gas-phase reaction MoCl5 + SiH(NH2)3 → MoHCl4 + SiCl(NH2)3, second reactant: a molecular model of a hydride on nitride; surface modeled: silicon nitride by ωB97M-V//ωB97X-D3(BJ) (remark: not checked against measurements) → reaction enthalpy at 298 K -71.8 kJ/mol, Gibbs energy of reaction at 100 °C and 1 bar -76.3 kJ/mol, Gibbs energy of reaction at 200 °C and 1 bar -77.4 kJ/mol, Gibbs energy of reaction at 300 °C and 1 bar -78.3 kJ/mol, Gibbs energy of reaction at 400 °C and 1 bar -79.3 kJ/mol
H atom loss from gaseous CHFBrI to form CFBrI by CCSD(T)//ωB97X-D3(BJ) (remark: not checked against measurements) → bond dissociation energy at 0 K 4.05 eV
the reaction Ti(CH3)Cl* → Ti(CH3)* + Cl* on Si-terminated C49-TiSi2(021) (axes a < c < b) by rev-vdW-DF2 (remark: this method puts whole depositions too far uphill) → reaction energy (each species adsorbed separately) 0.25 eV
the reaction WOCl4(g) + 4 SiH3CH3(g) → WSi2(s) + 2 SiCl2(g) + CO(g) + 15/2 H2(g) + 3 CH3(g) by optB88-vdW//rev-vdW-DF2 (remark: this method missed its lab check, putting depositions too far uphill) → electronic reaction energy 9.18 eV, reaction free energy with each gas at 1 bar (200 °C) 3.10 eV, reaction free energy with each gas at 1 bar (300 °C) 2.03 eV, reaction free energy with each gas at 1 bar (400 °C) 0.95 eV
zircon (ZrSiO₄), nitrogen atom occupying an oxygen lattice site (N_O), charge -1, atom: Si with 3 O at 1.64 to 1.65 Å and 1 N at 1.65 Å, 1.7 Å from the defect by HSE06 ΔSCF on r²SCAN geometries (remark: such values missed their lab check; the frozen core may make Si's shifts 10 to 20% too large) → core-level Si 2p binding-energy shift (relative to the perfect crystal) -1.16 eV
Si vacancy near the interface of SiO2 on 4H-SiC(11-20), 5.3 Å into the 4H-SiC from interface 2, at a site bonded to 4 C by HSE06 (remark: one site in one model; the defect moves or rebonds away from this site; this method missed its lab check; includes rebonding) → vertical level above valence band of 4H-SiC (charge +1 to 0) 2.65 eV, relaxation energy after the vertical transition (charge +1 to 0) 0.72 eV, vertical level above valence band of 4H-SiC (charge 0 to +1) 1.33 eV, relaxation energy after the vertical transition (charge 0 to +1) 0.60 eV, mass-weighted displacement ΔQ between the charge states (+1/0) 11.4 amu^½ Å
the gas-phase reaction Zr(NMe2)3(OH) → Zr(NMe2)3 + OH by ωB97M(2)//PBE0-D3(BJ) (remark: not checked against measurements) → bond dissociation enthalpy at 298 K 532.6 kJ/mol
gaseous BCl(AsH3), name: (arsine)chloroboron by ωB97X-D3(BJ) (remark: the neutral has a lower form) → zero-point energy 0.698 eV, lowest harmonic wavenumber 43 cm-1, highest harmonic wavenumber 2292 cm-1
H-covered Si(001)-(2×1) with unrebonded SB step edges, apart from the reacting sites, reaction Si3H8(g) → Si2H5* + SiH3* (dissociative adsorption) at two neighbouring atoms of a step's edge (bare Si and bare Si), 4.73 nm² cell by transition-state theory on RPBE//r²SCAN+rVV10 (remark: r2SCAN+rVV10 missed its lab check on barriers; a spin crossing wasn't calculated) → log10 of the rate of crossing the barrier in s⁻¹ (from the gas at 1 Torr, per free site, 400 °C) -8.8, log10 of the rate of crossing the barrier in s⁻¹ (from the gas at 1 Torr, per free site, 600 °C) -6.6, log10 of the rate of crossing the barrier in s⁻¹ (from the gas at 1 Torr, per free site, 800 °C) -5.2, log10 of the rate of crossing the barrier in s⁻¹ (from the gas at 1 Torr, per free site, 1000 °C) -4.2
a-SiO₂ slab with 4.1 surface OH per nm², reaction O-H* + MoO2Br2 → O-MoOBr2(OH)*, 1.45 nm² cell by r²SCAN+rVV10 (remark: one patch of a glass that a learned potential made; the slab has a lower form) → length of the new H-O bond in the product 1.03 Å, length of the new Mo-O bond in the product 1.95 Å
B₂H₆ adsorbed on the clean RuAl(110) surface, coverage 1.00 per nm², reacted: split into B2H4 (on Ru) and 2 × H (on Ru), 3 B-H bonds opened by r²SCAN+rVV10 (remark: this method missed its lab check; other products may be lower) → reactive adsorption energy from the gas (negative if exothermic) -3.38 eV
AlPt (P2₁3, No. 198), free-standing (100) nanofilm (thickness 0.49 nm), 4 atomic layers, both faces Al/Pt-terminated and cut 0.92 Å above the next Al/Pt layer, 300 K, current along the less conductive in-plane <100> axis by r2SCAN (remark: not checked against measurements) → ballistic conductance per width (Fermi level shifted by -0.2 eV) 4.56 G₀/nm, ballistic conductance per width (Fermi level shifted by -0.1 eV) 4.76 G₀/nm, ballistic conductance per width (Fermi level shifted by +0.1 eV) 4.00 G₀/nm, ballistic conductance per width (Fermi level shifted by +0.2 eV) 4.11 G₀/nm